pristine Mo(110), N atom (in H3N2; bonded to H and N, and to 2 Mo of the surface) of the adsorbed product of the step N2H4 → NHNH2* + H* (N2H4 dissociates at a bond to H), adsorbed at an areal density of 0.89/nm² by PBEsol ΔSCF on r2SCAN+rVV10 geometries (remark: the product may have lower forms) => N 1s XPS peak position on a Fermi-referenced binding-energy scale calibrated with one measured line 399.40 eV
rutile TiO2 with 2 Ti replaced by Ga and 2 interstitial hydrogen in a supercell of 8 formula units, lowest-energy configuration found, relaxed to zero stress, space group P1, ideal rutile axes with a ≤ b, single domain at 0 K and constant strain by LDA (remark: the same calculation in r2SCAN+rVV10 missed its lab check; undoped rutile TiO2 comes out much too soft) => lowest principal static dielectric constant 49.7, second-largest principal static dielectric constant 57.8, largest eigenvalue of the static dielectric tensor 85.9
hydrogenated amorphous silicon-carbon alloy (a-SiC:H) with 42 at.% H (model composition Si40C44H60), reaction Si-H + H2O → Si-OH + H2 of one molecule with one Si-H bond, evaluated at one typical 1.48 Å bond, with the attacked Si centre forming one Si–H bond (1.48 Å) and three Si–C bonds (1.87, 1.89, 1.90 Å), and the displaced H linked to 1 Si by r2SCAN+rVV10 (remark: this method missed its lab check on reaction energies; the glass is a bond-switching model) => Gibbs free energy of reaction at 25 °C with the byproduct released to the gas phase and each gas at 1 bar -0.77 eV, Gibbs free energy of reaction at 400 °C with the byproduct released to the gas phase and each gas at 1 bar -0.66 eV, Gibbs free energy of reaction at 900 °C with the byproduct released to the gas phase and each gas at 1 bar -0.57 eV
clean (010)-oriented NiSi surface (Pnma convention, b shorter than a and c), Ta atom (bonded to 5 Cl, and to 2 Ni and Si of the surface) of intact adsorbed TaCl5, adsorbed at an areal density of 0.89/nm² by r2SCAN+rVV10 (remark: the thin slab distorts; the surface is metastable, as it has a lower form; at best metastable, as a reacted form is lower) => shortest Ta–Cl bond length 2.27 Å, max. Ta-Cl bond distance 2.62 Å, minimum adsorbate–substrate bond length d(Ta–Ni) 2.56 Å, longest Ta–Ni bond length to the surface 2.92 Å, adsorbate–surface Ta–Si bond length 3.10 Å, z − z(top heavy atom of the adsorbate-free surface) 2.4 Å
the gas-phase dissociation GeBrI → GeI + Br by PBE0-D3(BJ)//ωB97X-D3(BJ) (remark: not checked against measurements) => ΔE_diss(0 K) 3.39 eV
Ga2O3 in the amorphous state, Ga atom (bonded to 4 O; 3.97 Å from the defect) at an O vacancy holding two H (charge 0; as two H on metals; the missing O was bonded to 4 Ga; nearest metals Ga at 1.8 Å, Ga at 2.1 Å, Ga at 2.2 Å, Ga at 2.3 Å and Ga at 3.2 Å) by HSE06 on r2SCAN geometries (remark: such values missed their lab check; a learned potential made the glass) => C_Q (e²qQ/h) of ⁷¹Ga 11.2 MHz
bulk InAs (F-43m) in which 3.12% of the indium sites are occupied by beryllium (impurity density 5.6×10²⁰ cm⁻³), neutral dopant repeated periodically, cell clamped at the dopant-free r2SCAN+rVV10 lattice, SO coupling ignored by TASK on r2SCAN geometries (remark: the same calculation in HSE06 missed its lab check) => calculated band-gap change ΔEg for jellium hole doping of the pure host to the same carrier concentration 0.012 eV, optical bandgap increase of the undoped host with as many holes in a homogeneous neutralizing background 0.376 eV, m*_opt (undoped host + jellium, same hole concentration) 0.462 mₑ, unscreened free-carrier plasma energy of the dopant-free host under p-type jellium doping to the same carrier concentration 1.29 eV
InGaZnO4 quenched into the amorphous state at 270 K ps⁻¹, O atom (bonded to 2 In, 1 Ga and 1 Zn; 2.87 Å from the defect) at an O vacancy holding two H (charge 0; as two H on metals; the missing O was bonded to 2 In and 2 Zn; nearest metals Zn at 1.8 Å, Zn at 2.0 Å, In at 2.2 Å, Ga at 3.4 Å and Ga at 3.5 Å) by r2SCAN (remark: such values missed their lab check; a learned potential made the glass; includes a lasting rearrangement of the glass) => C_Q (e²qQ/h) of ¹⁷O 1.98 MHz, ηQ 0.40
niobium mononitride in P-6m2, #187, Ru diffusion by exchange with a vacancy, substitutional on the N site, paired with a N vacancy, chemical potentials limited by the elemental phases or spontaneous vacancy formation, competing compounds neglected by r2SCAN (remark: this method missed its lab check; may not be converged with the cell's size; a lower path may be missing; diffusion in real samples may be far faster) => Q with thermal equilibrium vacancies (Nb-rich limit) 3.57 eV, Q with thermal equilibrium vacancies (N-rich limit) 6.23 eV
gaseous CuCl(SMe2) by PBE0-D3(BJ) => r(Cu-Cl) between the central atom and the ligand 2.069 Å, r(Cu-S) between the central atom and the ligand 2.140 Å, intrinsic atomic orbital partial charge on the central copper 0.49 e, q(Cu) of the central atom from Bader analysis 0.47 e
cyclo[CH(SiCl3)CHCHCHCH]* ⟶ cyclo[CH(SiCl2)CHCHCHCH]* + Cl* on CoSi2(111) with Si termination by rev-vdW-DF2 => silicon-chlorine distance in the activated complex (bond being broken) 2.32 Å, imaginary frequency of the transition state (magnitude, rigid slab) 107 cm-1, transition-state net Bader charge of the adsorbate -0.18 e, ΔE_ZPE‡ for the forward reaction -0.03 eV
conversion of [Sn(H2O)5]²⁺ to dissolved [Sn(C6H4O2)(H2O)2] in water with uptake of one C6H4O2²⁻ and loss of 3 H2O, ligand, in any protonation state: catecholate by r2SCAN-D4/SMD//B3LYP-D4 with 12 explicit outer waters (remark: the same calculation in ωB97M-V/SMD missed its lab check; the method's mean absolute error on like measurements is 1.9 log units) => log10 of the stability constant at 25 °C 16.8
Heusler MgNi2In by TASK (remark: not checked against measurements) => ballistic-limit conductance per cross-sectional area, current crossing the (001) plane 0.959 ×10¹⁵ S/m², ballistic-limit conductance per cross-sectional area, current crossing the (110) plane 0.985 ×10¹⁵ S/m², ballistic-limit conductance per cross-sectional area, current crossing the (111) plane 1.02 ×10¹⁵ S/m², orientation-averaged ballistic conductance per unit area 0.988 ×10¹⁵ S/m²
free-standing GaS monolayer with Br at the S site by r2SCAN+rVV10 (remark: such values missed their lab check) => charge-state transition level (0/+) referenced to the VBM 1.87 eV, charge-state transition level (0/+) under the CBM 0.93 eV, position of the +1/0 defect transition level relative to E_vac -4.62 eV, charge-state transition level (−/0) referenced to the VBM 2.10 eV, charge-state transition level (−/0) under the CBM 0.71 eV, position of the 0/-1 defect transition level relative to E_vac -4.40 eV
polar orthorhombic (Pca21) ZrO2 with Sc on 6.25% of the cation sites and compensating vacancies on 1.56% of the O sites, (001) film at -1% biaxial strain, one quasi-random Zr30Sc2O63 cell by r2SCAN+rVV10 => CN_eff(Sc) 6.3, average first-shell bond length of Sc 2.131 Å, CN_eff(Zr) 6.7, average first-shell bond length of Zr 2.135 Å, CN_eff(O) 3.4, average first-shell bond length of O 2.134 Å
CH3CH2CH2CH3(ads) → CH3CH2CH2CH2(ads) + H(ads) on hexagonal MoSi2(10-11) (Si termination) by RPBE//rev-vdW-DF2 (remark: the reactant is unbound in this method, so this means little) => activation energy from the adsorbed reactant 1.67 eV